{"formula": "3R-calcium digermanide", "case": "hole transport", "xc": "r²SCAN + spin-orbit coupling", "remark": "The undoped crystal's own electrons and holes change the coefficient by 10 μV/K or more up to 10²⁰ per cm³ at 300 K, up to 10²⁰ at 600 K and up to 10²⁰ at 900 K, and the second set's often at heavier doping and lower temperature too. Those values, of which some even have their sign reversed, hang on the overlap, and on giving electrons and holes the same relaxation time. r2SCAN can close a real gap", "Seebeck coefficient S at T = 600 K and doping concentration 1e+18 cm⁻³ [μV K⁻¹]": -41, "Seebeck coefficient S at T = 600 K and doping concentration 1e+19 cm⁻³ [μV K⁻¹]": -41, "Seebeck coefficient S at T = 600 K and doping concentration 1e+20 cm⁻³ [μV K⁻¹]": -38, "Seebeck coefficient S at T = 600 K and doping concentration 1e+21 cm⁻³ [μV K⁻¹]": 16}
{"formula": "ZnSb2O6 (zinc antimonate)", "sg": "P42/mnm", "case": "hole transport", "xc": "r²SCAN + spin-orbit coupling", "Seebeck coefficient S at T = 600 K and doping concentration 1e+18 cm⁻³ [μV K⁻¹]": 802, "Seebeck coefficient S at T = 600 K and doping concentration 1e+19 cm⁻³ [μV K⁻¹]": 603, "Seebeck coefficient S at T = 600 K and doping concentration 1e+20 cm⁻³ [μV K⁻¹]": 405, "Seebeck coefficient S at T = 600 K and doping concentration 1e+21 cm⁻³ [μV K⁻¹]": 208}
{"formula": "cubic barium calcium tungsten oxide", "case": "electron transport", "xc": "HSE06 + spin-orbit coupling", "Seebeck coefficient S at T = 600 K and doping concentration 1e+18 cm⁻³ [μV K⁻¹]": -692, "Seebeck coefficient S at T = 600 K and doping concentration 1e+19 cm⁻³ [μV K⁻¹]": -494, "Seebeck coefficient S at T = 600 K and doping concentration 1e+20 cm⁻³ [μV K⁻¹]": -298, "Seebeck coefficient S at T = 600 K and doping concentration 1e+21 cm⁻³ [μV K⁻¹]": -127}
{"formula": "Na4MgSi2Se6", "sg": "C2", "case": "hole transport", "xc": "HSE06 + spin-orbit coupling", "Seebeck coefficient S at T = 600 K and doping concentration 1e+18 cm⁻³ [μV K⁻¹]": 728, "Seebeck coefficient S at T = 600 K and doping concentration 1e+19 cm⁻³ [μV K⁻¹]": 530, "Seebeck coefficient S at T = 600 K and doping concentration 1e+20 cm⁻³ [μV K⁻¹]": 333, "Seebeck coefficient S at T = 600 K and doping concentration 1e+21 cm⁻³ [μV K⁻¹]": 142}
{"formula": "Sr3CaS4", "sg": "Cmmm", "case": "holes", "xc": "r²SCAN + spin-orbit coupling", "Seebeck coefficient S at T = 600 K and doping concentration 1e+18 cm⁻³ [μV K⁻¹]": 660, "Seebeck coefficient S at T = 600 K and doping concentration 1e+19 cm⁻³ [μV K⁻¹]": 462, "Seebeck coefficient S at T = 600 K and doping concentration 1e+20 cm⁻³ [μV K⁻¹]": 272, "Seebeck coefficient S at T = 600 K and doping concentration 1e+21 cm⁻³ [μV K⁻¹]": 120}
{"formula": "BaTe3", "sg": "P-421m", "case": "holes", "xc": "r²SCAN + spin-orbit coupling", "remark": "The undoped crystal's own electrons and holes change the coefficient by 10 μV/K or more up to 10¹⁹ per cm³ at 900 K, and the second set's often at heavier doping and lower temperature too. Those values hang on the gap, and on giving electrons and holes the same relaxation time. r2SCAN usually makes a gap too narrow. HSE06 gives these bands a gap of 1.38 eV", "Seebeck coefficient S at T = 600 K and doping concentration 1e+18 cm⁻³ [μV K⁻¹]": 759, "Seebeck coefficient S at T = 600 K and doping concentration 1e+19 cm⁻³ [μV K⁻¹]": 561, "Seebeck coefficient S at T = 600 K and doping concentration 1e+20 cm⁻³ [μV K⁻¹]": 364, "Seebeck coefficient S at T = 600 K and doping concentration 1e+21 cm⁻³ [μV K⁻¹]": 173}
{"formula": "CoSb2-type iridium dinitride", "case": "electron transport", "xc": "r²SCAN + spin-orbit coupling", "remark": "The undoped crystal's own electrons and holes change the coefficient by 10 μV/K or more up to 10¹⁹ per cm³ at 600 K and up to 10²⁰ at 900 K, and the second set's often at heavier doping and lower temperature too. Those values, of which some even have their sign reversed, hang on the gap, and on giving electrons and holes the same relaxation time. r2SCAN usually makes a gap too narrow. HSE06 gives these bands a gap of 1.10 eV", "Seebeck coefficient S at T = 600 K and doping concentration 1e+18 cm⁻³ [μV K⁻¹]": 175, "Seebeck coefficient S at T = 600 K and doping concentration 1e+19 cm⁻³ [μV K⁻¹]": -369, "Seebeck coefficient S at T = 600 K and doping concentration 1e+20 cm⁻³ [μV K⁻¹]": -358, "Seebeck coefficient S at T = 600 K and doping concentration 1e+21 cm⁻³ [μV K⁻¹]": -175}
{"formula": "KAuO2 (potassium aurate(III))", "sg": "Pmmm", "case": "electron transport", "xc": "r²SCAN + spin-orbit coupling", "Seebeck coefficient S at T = 600 K and doping concentration 1e+18 cm⁻³ [μV K⁻¹]": -669, "Seebeck coefficient S at T = 600 K and doping concentration 1e+19 cm⁻³ [μV K⁻¹]": -471, "Seebeck coefficient S at T = 600 K and doping concentration 1e+20 cm⁻³ [μV K⁻¹]": -279, "Seebeck coefficient S at T = 600 K and doping concentration 1e+21 cm⁻³ [μV K⁻¹]": -125}
{"formula": "AlTaO4 (aluminum orthotantalate)", "sg": "C2/m", "case": "hole transport", "xc": "r²SCAN + spin-orbit coupling", "Seebeck coefficient S at T = 600 K and doping concentration 1e+18 cm⁻³ [μV K⁻¹]": 804, "Seebeck coefficient S at T = 600 K and doping concentration 1e+19 cm⁻³ [μV K⁻¹]": 606, "Seebeck coefficient S at T = 600 K and doping concentration 1e+20 cm⁻³ [μV K⁻¹]": 408, "Seebeck coefficient S at T = 600 K and doping concentration 1e+21 cm⁻³ [μV K⁻¹]": 217}
{"formula": "Cu2InGaTe2Se2", "sg": "C2", "case": "electron transport", "xc": "r²SCAN + spin-orbit coupling", "remark": "The undoped crystal's own electrons and holes change the coefficient by 10 μV/K or more up to 10¹⁸ per cm³ at 600 K and up to 10¹⁹ at 900 K, and the second set's often at heavier doping and lower temperature too. Those values hang on the gap, and on giving electrons and holes the same relaxation time. r2SCAN usually makes a gap too narrow. HSE06 gives these bands a gap of 0.84 eV", "Seebeck coefficient S at T = 600 K and doping concentration 1e+18 cm⁻³ [μV K⁻¹]": -210, "Seebeck coefficient S at T = 600 K and doping concentration 1e+19 cm⁻³ [μV K⁻¹]": -111, "Seebeck coefficient S at T = 600 K and doping concentration 1e+20 cm⁻³ [μV K⁻¹]": -84}
{"formula": "Pb2TiO4", "sg": "Pnma", "case": "electron transport", "xc": "HSE06 + spin-orbit coupling", "Seebeck coefficient S at T = 600 K and doping concentration 1e+18 cm⁻³ [μV K⁻¹]": -656, "Seebeck coefficient S at T = 600 K and doping concentration 1e+19 cm⁻³ [μV K⁻¹]": -458, "Seebeck coefficient S at T = 600 K and doping concentration 1e+20 cm⁻³ [μV K⁻¹]": -265, "Seebeck coefficient S at T = 600 K and doping concentration 1e+21 cm⁻³ [μV K⁻¹]": -101}
{"formula": "C16H22CdN4O8", "sg": "P-1", "case": "electron transport", "xc": "r²SCAN + spin-orbit coupling", "Seebeck coefficient S at T = 600 K and doping concentration 1e+18 cm⁻³ [μV K⁻¹]": -693, "Seebeck coefficient S at T = 600 K and doping concentration 1e+19 cm⁻³ [μV K⁻¹]": -495, "Seebeck coefficient S at T = 600 K and doping concentration 1e+20 cm⁻³ [μV K⁻¹]": -296, "Seebeck coefficient S at T = 600 K and doping concentration 1e+21 cm⁻³ [μV K⁻¹]": -89}
{"formula": "Tl3VO4 (thallium(I) orthovanadate)", "sg": "Imm2", "case": "electron transport", "xc": "r²SCAN + spin-orbit coupling", "Seebeck coefficient S at T = 600 K and doping concentration 1e+18 cm⁻³ [μV K⁻¹]": -754, "Seebeck coefficient S at T = 600 K and doping concentration 1e+19 cm⁻³ [μV K⁻¹]": -556, "Seebeck coefficient S at T = 600 K and doping concentration 1e+20 cm⁻³ [μV K⁻¹]": -358, "Seebeck coefficient S at T = 600 K and doping concentration 1e+21 cm⁻³ [μV K⁻¹]": -164}
{"formula": "PdAu2F6", "sg": "P-1", "case": "hole transport", "xc": "r²SCAN + spin-orbit coupling", "remark": "The undoped crystal's own electrons and holes change the coefficient by 10 μV/K or more up to 10²⁰ per cm³ at 600 K and up to 10²¹ at 900 K, and the second set's often at heavier doping and lower temperature too. Those values, of which some even have their sign reversed, hang on the gap, and on giving electrons and holes the same relaxation time. r2SCAN usually makes a gap too narrow. HSE06 gives these bands a gap of 1.90 eV; The holes are so heavy that they may hop rather than move in bands, which the calculation assumes", "Seebeck coefficient S at T = 600 K and doping concentration 1e+18 cm⁻³ [μV K⁻¹]": -393, "Seebeck coefficient S at T = 600 K and doping concentration 1e+19 cm⁻³ [μV K⁻¹]": -195, "Seebeck coefficient S at T = 600 K and doping concentration 1e+20 cm⁻³ [μV K⁻¹]": 366, "Seebeck coefficient S at T = 600 K and doping concentration 1e+21 cm⁻³ [μV K⁻¹]": 209}
{"formula": "Zn2Sn2AsP3", "sg": "C2", "case": "electrons", "xc": "r²SCAN + spin-orbit coupling", "Seebeck coefficient S at T = 600 K and doping concentration 1e+18 cm⁻³ [μV K⁻¹]": -315, "Seebeck coefficient S at T = 600 K and doping concentration 1e+19 cm⁻³ [μV K⁻¹]": -185, "Seebeck coefficient S at T = 600 K and doping concentration 1e+20 cm⁻³ [μV K⁻¹]": -158}
{"formula": "In3(BF4)F2", "sg": "Cmcm", "case": "hole transport", "xc": "r²SCAN + spin-orbit coupling", "Seebeck coefficient S at T = 600 K and doping concentration 1e+18 cm⁻³ [μV K⁻¹]": 646, "Seebeck coefficient S at T = 600 K and doping concentration 1e+19 cm⁻³ [μV K⁻¹]": 448, "Seebeck coefficient S at T = 600 K and doping concentration 1e+20 cm⁻³ [μV K⁻¹]": 252, "Seebeck coefficient S at T = 600 K and doping concentration 1e+21 cm⁻³ [μV K⁻¹]": 84}
{"formula": "CdC7H2O6·3H2O", "sg": "P1", "case": "electron transport", "xc": "r²SCAN + spin-orbit coupling", "remark": "The electrons are so heavy that they may hop rather than move in bands, which the calculation assumes", "Seebeck coefficient S at T = 600 K and doping concentration 1e+18 cm⁻³ [μV K⁻¹]": -773, "Seebeck coefficient S at T = 600 K and doping concentration 1e+19 cm⁻³ [μV K⁻¹]": -575, "Seebeck coefficient S at T = 600 K and doping concentration 1e+20 cm⁻³ [μV K⁻¹]": -376, "Seebeck coefficient S at T = 600 K and doping concentration 1e+21 cm⁻³ [μV K⁻¹]": -176}
{"formula": "Cu2HgGeTe2S2", "sg": "Fmm2", "case": "holes", "xc": "r²SCAN + spin-orbit coupling", "remark": "The undoped crystal's own electrons and holes change the coefficient by 10 μV/K or more up to 10²⁰ per cm³ at 300 K, up to 10²⁰ at 600 K and up to 10²¹ at 900 K, and the second set's often at heavier doping and lower temperature too. Those values, of which some even have their sign reversed, hang on the overlap, and on giving electrons and holes the same relaxation time. r2SCAN can close a real gap. HSE06 gives these bands a gap of 0.40 eV", "Seebeck coefficient S at T = 600 K and doping concentration 1e+18 cm⁻³ [μV K⁻¹]": -19, "Seebeck coefficient S at T = 600 K and doping concentration 1e+19 cm⁻³ [μV K⁻¹]": -3, "Seebeck coefficient S at T = 600 K and doping concentration 1e+20 cm⁻³ [μV K⁻¹]": 120, "Seebeck coefficient S at T = 600 K and doping concentration 1e+21 cm⁻³ [μV K⁻¹]": 122}
{"formula": "ScIrGe", "sg": "Pnma", "case": "hole transport", "xc": "r²SCAN + spin-orbit coupling", "remark": "The undoped crystal's own electrons and holes change the coefficient by 10 μV/K or more up to 10²¹ per cm³ at 300 K, up to 10²¹ at 600 K and up to 10²¹ at 900 K, and the second set's often at heavier doping and lower temperature too. Those values, of which some even have their sign reversed, hang on the overlap, and on giving electrons and holes the same relaxation time. HSE06 gives these bands no gap", "Seebeck coefficient S at T = 600 K and doping concentration 1e+18 cm⁻³ [μV K⁻¹]": -4, "Seebeck coefficient S at T = 600 K and doping concentration 1e+19 cm⁻³ [μV K⁻¹]": -3, "Seebeck coefficient S at T = 600 K and doping concentration 1e+20 cm⁻³ [μV K⁻¹]": -2, "Seebeck coefficient S at T = 600 K and doping concentration 1e+21 cm⁻³ [μV K⁻¹]": 11}
{"formula": "BaHfS3", "sg": "Pnma", "case": "electrons", "xc": "HSE06 + spin-orbit coupling", "Seebeck coefficient S at T = 600 K and doping concentration 1e+18 cm⁻³ [μV K⁻¹]": -590, "Seebeck coefficient S at T = 600 K and doping concentration 1e+19 cm⁻³ [μV K⁻¹]": -396, "Seebeck coefficient S at T = 600 K and doping concentration 1e+20 cm⁻³ [μV K⁻¹]": -222, "Seebeck coefficient S at T = 600 K and doping concentration 1e+21 cm⁻³ [μV K⁻¹]": -76}
{"formula": "C14H24Ag2F4O4S4", "sg": "P-1", "case": "electron transport", "xc": "HSE06 + spin-orbit coupling", "remark": "The electrons are so heavy that they may hop rather than move in bands, which the calculation assumes", "Seebeck coefficient S at T = 600 K and doping concentration 1e+18 cm⁻³ [μV K⁻¹]": -709, "Seebeck coefficient S at T = 600 K and doping concentration 1e+19 cm⁻³ [μV K⁻¹]": -510, "Seebeck coefficient S at T = 600 K and doping concentration 1e+20 cm⁻³ [μV K⁻¹]": -311, "Seebeck coefficient S at T = 600 K and doping concentration 1e+21 cm⁻³ [μV K⁻¹]": -99}
{"formula": "BaCa2MgSi2O8", "sg": "P-3m1", "case": "electron transport", "xc": "r²SCAN + spin-orbit coupling", "Seebeck coefficient S at T = 600 K and doping concentration 1e+18 cm⁻³ [μV K⁻¹]": -483, "Seebeck coefficient S at T = 600 K and doping concentration 1e+19 cm⁻³ [μV K⁻¹]": -288, "Seebeck coefficient S at T = 600 K and doping concentration 1e+20 cm⁻³ [μV K⁻¹]": -118}
{"formula": "Ag4(SO4)Te", "sg": "P213", "case": "electron transport", "xc": "HSE06 + spin-orbit coupling", "Seebeck coefficient S at T = 600 K and doping concentration 1e+18 cm⁻³ [μV K⁻¹]": -445, "Seebeck coefficient S at T = 600 K and doping concentration 1e+19 cm⁻³ [μV K⁻¹]": -252, "Seebeck coefficient S at T = 600 K and doping concentration 1e+20 cm⁻³ [μV K⁻¹]": -93}
{"formula": "WSe2 (tungsten(IV) selenide)", "sg": "P63mc", "case": "electron transport", "xc": "HSE06 + spin-orbit coupling", "Seebeck coefficient S at T = 600 K and doping concentration 1e+18 cm⁻³ [μV K⁻¹]": -661, "Seebeck coefficient S at T = 600 K and doping concentration 1e+19 cm⁻³ [μV K⁻¹]": -463, "Seebeck coefficient S at T = 600 K and doping concentration 1e+20 cm⁻³ [μV K⁻¹]": -270, "Seebeck coefficient S at T = 600 K and doping concentration 1e+21 cm⁻³ [μV K⁻¹]": -124}